According to r2SCAN, vacancy-mediated migration of vanadium in Si$_{3}$Ti$_{5}$ in P6$_{3}$/mcm, hexagonal (on the Ti sublattice, in a pair with one Ti vacancy) has a magnetic moment of V (at the transition state) of 0 μB, a relaxation volume (at the transition state) of -1.5 Å³, a shortest V-Ti distance (at the transition state) of 2.52 Å and a shortest V-Si distance (at the transition state) of 2.54 Å.